Calculated properties

InAlO3 (R32) by MS2 -> calculated E_g (direct) 3.119 eV
Y3Sc2InN6 (P3m1) by PET-OMAD-S (machine-learned potential) -> bulk modulus K 174 GPa
rhombohedral GeNi3Si4 (R3, rhombohedral) by MACE-MPA-0 (machine-learned potential) (remark: without LO-TO splitting) -> maximum zone-center phonon frequency (no LO-TO splitting) 316 cm-1
monoclinic CrReS4 (P2/m, monoclinic) by PET-OMat-S (machine-learned potential) -> lowest q = 0 optical phonon frequency ν_opt (minus sign if imaginary) 148.5 cm-1
monoclinic LaLi2GaO4 (C2/m, monoclinic), external pressure of 10 GPa by PBE -> conduction-band effective mass 0.50 m0
tetragonal NaBiZr2O6 (P4/mmm, tetragonal) by WC (remark: doubtful) -> hole effective mass (harmonic mean over directions) 1.639 m0
monoclinic PtReSe4 (P2/m, monoclinic) by vdW-DF2 (remark: doubtful: it relaxed to a cell whose proportions differ from the given one's by over 8%) -> ΔH_f -0.1 eV atom⁻¹
BiFeO3 (R3c), spins alternating (0001) planes by LDA+U -> magnetic moment 0.0 μ_B/atom [observed: BiFeO3 (perovskite): saturation moment per atom = 0.01 μB (in a saturating field, 5 K, weak ferromagnetism of canted antiferromagnet, epitaxial film, SQUID magnetometry)]